Calculations on Ni1 Pd2 Rh1 (P4/mmm) with r2SCAN + spin-orbit coupling yield a MCA constant of 0.85 MJ/m³, a MAE of 0.14 meV per magnetic atom, an anisotropy field Ba of 3.4 T, a dimensionless magnetic hardness (κ) of 1.63 and a theoretical (BH)_max of 80 kJ/m³.
Calculations on Cr1 Mn2 V8 (C2/m) with r2SCAN + spin-orbit coupling yield a MCA constant of 0.084 MJ/m³ and a MAE of 0.0093 meV per magnetic atom.
Calculations on Mn1 Mo8 (I4/mmm) with r2SCAN + spin-orbit coupling yield a MCA constant of -0.28 MJ/m³ and a MAE of -0.24 meV per magnetic atom.
Calculations on AgCrZrSe4 (Imma) with r2SCAN + spin-orbit coupling yield a MCA constant of 0.013 MJ/m³ and a MAE of 0.013 meV per magnetic atom.
With r2SCAN + spin-orbit coupling, we obtain for As4 Mn1 Ni3 Y2 (P4̄m2) a MCA constant of -0.079 MJ/m³ and a MAE of -0.082 meV per magnetic atom.
With r2SCAN + spin-orbit coupling, we obtain for Mn3 Sn1 Ta2 (P6₃/mmc) a MCA constant of 0.92 MJ/m³ and a MAE of 0.18 meV per magnetic atom.
Calculations on Pd1 Pt3 Rh3 (R3̄) with r2SCAN + spin-orbit coupling yield a MCA constant of 0.70 MJ/m³, a MAE of 0.15 meV per magnetic atom, an anisotropy field Ba of 3.6 T and a dimensionless magnetic hardness (κ) of 1.93.
With r2SCAN + spin-orbit coupling, we obtain for Au1 Ni2 Pd3 (P4/mmm) a MCA constant of -0.32 MJ/m³ and a MAE of -0.085 meV per magnetic atom.